amorphous SiO₂ film surface with an areal OH density of 4.1/nm², reaction O-H* + Ru(EtCp)(NC4H4) → O-Ru(EtCp)* + pyrrole (Ru(EtCp)(NC4H4) = (ethylcyclopentadienyl)(pyrrolyl)ruthenium), supercell area of 1.45 nm²
functional: optB88-vdW//r2SCAN+rVV10
remark: r2SCAN+rVV10 missed its lab check on barriers; a lower path may exist; one patch of a glass that a learned potential made; the slab has a lower form
activation barrier relative to the adsorbed state: 0.98 eV
ETS relative to the separated reactants: -0.78 eV

(001)-(2×1) surface of Si, clean away from the reaction site, reaction SiHCl2* → SiHCl* + Cl* (decomposition of an adsorbed fragment; the group's Cl moves to a surface Si atom that is three or more bonds from its site, and its Si atom bonds to a surface Si atom that is two bonds from its site) at the two atoms of one dimer (Si-SiHCl2 and Si-H), surface supercell of 2.36 nm²
functional: r2SCAN+rVV10
remark: this method missed its lab check on barriers; a state with two lone dangling bonds may have a lower, spin-polarized form
reaction barrier referenced to the starting point of the path: 0.68 eV
energy barrier of the reverse step: 1.34 eV
ΔE‡_overall, largest rise from any state to a subsequent one: 0.68 eV

pristine amorphous HfO₂, reaction Hf(NMe2)4 → Hf(NMe2)3* + NMe2* (dissociative adsorption), simulation cell of area 1.19 nm²
functional: RPBE//r2SCAN+rVV10
remark: r2SCAN+rVV10 missed its lab check on barriers; a higher saddle may lie on the way; one patch of a glass that a learned potential made; the saddle covers only a later part of the step; the saddle may be that of another motion
activation barrier (from the start of the path): 0.57 eV
TS energy relative to isolated reactants: -0.22 eV
Ea (reverse): 0.04 eV